First-principles data

crystal	space group	case	theory	remark	result
Li₅SbO₅	C2/m	neutral hydrogen interstitial defect (Hᵢ), 44-atom cell	DFT (PBEsol)	doubtful: the moment doesn't fit the electron count, so bands are partly filled on this k-mesh	theoretical largest gap near EF 2.634 eV; theoretical E_gap (HOMO-LUMO) 0.000 eV
Os₄GeSn₃	R3	-	DFT (PBEsol)	-	E_form 0.37 eV per atom
AgLiCl₂	P4/mmm	-	RPBE	-	CBM effective mass 0.31 mₑ
Mg3ZnS4	Cmmm	-	PET-OMAD-S (machine-learned potential)	-	average volume per atom 17.0 Å³ per atom
In₃Ni₂(0001) slab	P3̄m1	15.8 Å film	DFT (PBEsol)	-	mean nearest-neighbour distance 2.621 Å; height difference between the highest and lowest nuclei in the film 14.29 Å; shortest interatomic distance 2.600 Å
CuPt-ordered GaInSb₂	-	cadmium dopant on a gallium site (Cd_Ga), under -1.5% of biaxial strain in the (0001) plane ({111} on the underlying cubic axes), 1 in 7	PBE+D3(BJ)	-	theoretical E_gap (HOMO-LUMO) 0.000 eV
TaHfSi₂	R3̄m	neutral tantalum vacancy (V_Ta), 28-atom cell, from the pure elements	DFT (PBE)	doubtful: it includes the strain energy of another functional's geometry	formation energy E_f 1.88 eV
CuAl₃	Pm3̄m	-	DFT (PBE)	doubtful	mixing energy relative to Cu and Al in the Fm3̄m structure -43.87 meV atom⁻¹